First-principles data

surface reaction RuH* → Ru* + H* on the Al/Ru-terminated RuAl(110) surface; optB88-vdW//rev-vdW-DF2 (remark: the same calculation in rev-vdW-DF2 missed its lab check); energy barrier for the surface reaction from the adsorbed initial state 0.02 eV
F-transfer step from adsorbed PtF2 to the Pt(111) surface, PtF2* → PtF* + F*; RPBE//rev-vdW-DF2; energy barrier for the surface reaction from the adsorbed initial state 0.06 eV
dissociation of adsorbed MoOBr4 into MoOBr3* and Br* on Si-terminated Mo5Si3(110); rev-vdW-DF2 (remark: this method missed its lab check); energy barrier for the surface reaction from the adsorbed initial state 0.09 eV; E_a,app (from the gas-phase reactant) -3.77 eV
Ru(dmpd)2* → Ru(CH3C(CH)CHC(CH2)CH3)(dmpd)* + H* on Ru(0001) at 7.5 CO per nm² precoverage, 1.59 nm² cell, dmpd: 2,4-dimethylpentadienyl; optB88-vdW//rev-vdW-DF2 (remark: the same calculation in rev-vdW-DF2 missed its lab check on clean surfaces' barriers); energy barrier for the surface reaction from the adsorbed initial state 0.90 eV; TS energy shift, covered minus clean surface, gas-referenced 0.62 eV
the reaction cyclo[C(CH3)(SiCl2)CHCHCHCH]* → cyclo[C(CH3)(SiCl)CHCHCHCH]* + Cl* on Si-terminated ZrSi2(021) (axes c < a < b); RPBE//rev-vdW-DF2; energy barrier for the surface reaction from the adsorbed initial state 0.59 eV
formation of CH2CH2I* and H* from CH3CH2I* on the Mo(110) slab with EtCp preadsorbed at a surface density of 2.3 nm⁻², simulation cell of 1.75 nm² in the surface plane; rev-vdW-DF2 (remark: this method missed its lab check on clean surfaces' barriers; the path may rise further; only an estimate, as no saddle converged; a reactant or product has no intact minimum; further bonds break past the saddle); energy barrier for the surface reaction from the adsorbed initial state 0.30 eV
NiSi(010) surface step CH2NH2(ad) → CHNH2(ad) + H(ad) (Ni/Si-terminated, cell edges b < a < c); rev-vdW-DF2 (remark: this method missed its lab check); energy barrier for the surface reaction from the adsorbed initial state 1.43 eV
breakdown of CF3C(O)2CHC(CF3)O already adsorbed on rhodium (100) into CHC(CF3)O* and CF3C(O)O*; optB88-vdW//rev-vdW-DF2 (remark: the same calculation in rev-vdW-DF2 missed its lab check); energy barrier for the surface reaction from the adsorbed initial state 0.59 eV
cleavage of HCOOH* into COOH* and H* on the (111) face of iridium predosed with 2.5 Me-amd per square nanometre, 1.61 nm² cell, Me-amd: N,N'-dimethylacetamidinate; r2SCAN+rVV10//rev-vdW-DF2 (remark: the same calculation in rev-vdW-DF2 missed its lab check on clean surfaces' barriers); energy barrier for the surface reaction from the adsorbed initial state 0.60 eV; reverse activation barrier from the separately adsorbed products 1.34 eV
Si(CH3)2(CHCH2)(ads) → Si(CH3)2(ads) + CH2CH(ads) on η2-phase CuAl(001), Al/Cu-terminated, Miller indices referred to axes b < c < a; rev-vdW-DF2 (remark: this method missed its lab check); energy barrier for the surface reaction from the adsorbed initial state 1.63 eV
the reaction CH3C(CH)CH3* → CH3C(C)CH3* + H* on Al-terminated D023-ZrAl3(110); RPBE//rev-vdW-DF2; energy barrier for the surface reaction from the adsorbed initial state 1.13 eV
the reaction SiH3N(CH3)2* → SiH2N(CH3)2* + H* on Si-terminated C54-TiSi2(111) precovered with 13.2 F per nm², 1.36 nm² cell; rev-vdW-DF2 (remark: this method missed its lab check on clean surfaces' barriers; the surface itself rearranges; the layer rearranges into a lower form than its reference; it may split as it lands; the layer has a lower arrangement that the search missed; the barrier may be too high, as the path starts above the reactants' lowest state; counts from the reactant's rearranged layer; the top may be too high, as its layer is in a higher form than the reactant's; the search may have missed a lower arrangement of the layer; may include a further rebuilding of the surface; the layer is metastable); energy barrier for the surface reaction from the adsorbed initial state 1.31 eV
surface reaction Si3H8* → SiH3SiHSiH3* + H* on silicon-terminated NbSi2(10-12) precovered with 7.8 CH3O/nm², simulation cell of 1.53 nm² in the surface plane; optB88-vdW//rev-vdW-DF2 (remark: the same calculation in rev-vdW-DF2 missed its lab check on clean surfaces' barriers; the surface itself rearranges; an adsorbed state may be short-lived; it may split as it lands; the barrier may be too low, as DFT didn't follow the whole path); energy barrier for the surface reaction from the adsorbed initial state 1.94 eV
reaction Ni(acac)2* → Ni(acac)* + acac* on Al/Ni-terminated NiAl(110) precovered with 11.0 H per nm², 1.64 nm² cell, acac: acetylacetonate; optB88-vdW//rev-vdW-DF2 (remark: the same calculation in rev-vdW-DF2 missed its lab check on clean surfaces' barriers; the saddle has no imaginary mode on a rigid slab; DFT didn't follow the whole path; the saddle is mainly another motion than the bond's breaking); energy barrier for the surface reaction from the adsorbed initial state 0.36 eV; E_a,app (from the gas-phase reactant) -1.67 eV
the reaction Ta(NH2)Cp2* → TaCp2(NH)* + H* on N-terminated ε-TaN(10-11); rev-vdW-DF2 (remark: this method missed its lab check); energy barrier for the surface reaction from the adsorbed initial state 1.17 eV
the reaction SiBr2I* → SiBrI* + Br* on Mo/Si-terminated tetragonal MoSi2(110); RPBE//rev-vdW-DF2; energy barrier for the surface reaction from the adsorbed initial state 0.08 eV